Simulation summary

Formula & Symmetry & System & Functional & Remark & Result & expt. \\
\hline
YBi2Mn3O11 & Pn-3 & (111) surface & r2SCAN meta-GGA & - & vacuum work function 6.26 eV & - \\
HoCoSi & Pnma & - & r2SCAN meta-GGA & - & volume per atom 16.3 Å3/atom & - \\
(10-13) Sr7Mg2Sb2Te6 surface & P-3m1, No. 164 & - & r2SCAN+rVV10 & - & specific surface energy 0.64 J/m2 & - \\
wurtzite MnSe & - & - & r2SCAN+rVV10 & - & mass density 4.51 g/cc; formation energy ΔEcp relative to the most competing phases 27 meV/atom; energy of cohesion 3.98 eV atom⁻¹ & MnSe (Fm-3m): density = 5.59 g/cm³; MnSe (α, Fm-3m): cohesive energy = 697.9 kJ/mol (0 K, mass spectrometry) \\
Tl2WO6 & P2/c, No. 13 & - & r2SCAN meta-GGA & - & volume per atom 13.1 Å3/atom & - \\
(102) TbBiCu2O2S2 surface & P4mm, No. 99 & - & r2SCAN meta-GGA & may be polar & specific surface energy 0.70 J/m2 & - \\
Ba2NiGe2 & P21/m, No. 11 & - & the RPA on formation and cohesion (on r2SCAN's orbitals) & - & formation energy E_f at the RPA level -0.49 eV atom⁻¹; cohesive energy E_coh from ACFDT-RPA 3.61 eV atom⁻¹ & - \\
WMo4Si3 & I4/mcm, No. 140 & - & r2SCAN meta-GGA & - & ΔEf -0.36 eV atom⁻¹ & - \\
pyrite-type CdS2 & - & - & r2SCAN meta-GGA & - & shear modulus 26 GPa; modulus of elasticity 70 GPa & - \\
Ta8Ir8Cu3Ga3Sn5 & R3m, No. 160 & - & r2SCAN meta-GGA & - & B0 202 GPa & - \\
LiAsO3 & R3c & (21-31) surface & r2SCAN meta-GGA & may be polar & specific surface energy 0.92 J/m2 & - \\
(11-20) K6Bi2O surface & R-3, No. 148 & - & r2SCAN+rVV10 & - & specific surface energy 0.36 J/m2 & - \\
K2La2S3 & R-3m, No. 166 & - & r2SCAN+rVV10 & - & volume per atom 32.6 Å3/atom & - \\
La12OCl34 & Pm & - & r2SCAN meta-GGA & - & formation energy ΔEcp relative to the most competing phases 28 meV/atom & - \\
BiAlSe3 & Ama2, No. 40 & - & HSE06 hybrid DFT & - & calculated smallest valence-to-conduction band separation at the same k-point 2.48 eV & - \\
Li29MgZnO(CN2)15(NH2) & Cm, No. 8 & - & r2SCAN meta-GGA & - & mass density 1.63 g/cc; formation energy ΔEcp relative to the most competing phases 32 meV/atom; energy of cohesion 4.74 eV atom⁻¹ & - \\
Pt3Ge & R-3, No. 148 & - & r2SCAN meta-GGA & - & volume per atom 16.1 Å3/atom & - \\
CaMg2As2 & P-3m1 & - & HSE06 hybrid DFT & - & calculated smallest valence-to-conduction band separation at the same k-point 2.42 eV & - \\
T′-La4Ni3O8 & - & - & r2SCAN+U & - & ΔEf -2.72 eV atom⁻¹ & - \\
PbSc23Se24S24 & P1, No. 1 & - & r2SCAN meta-GGA & - & volume per atom 21.8 Å3/atom & - \\
KMgP & P4/nmm, No. 129 & Si dopant on a P site & the study of a defect (r2SCAN, against HSE06's band edges, with one trapped carrier's self-interaction removed) & - & formation energy of the defect with the Fermi level at mid-gap, under growth conditions that favour it 0.75 eV; E_peak of the acceptor emission 1.06 eV; classical capture barrier height in the configuration coordinate diagram 0.85 eV & - \\
(01-18) ZnInAsSe surface & R3m, No. 160 & - & r2SCAN+rVV10 & - & specific surface energy 0.60 J/m2 & - \\
(111) LiPtAl2 surface & Fm-3m, No. 225 & alt. termination & r2SCAN meta-GGA & - & specific surface energy 1.28 J/m2 & - \\
Au3Ti6N4 & P3m1 & - & r2SCAN meta-GGA & - & ΔEf -1.34 eV atom⁻¹ & - \\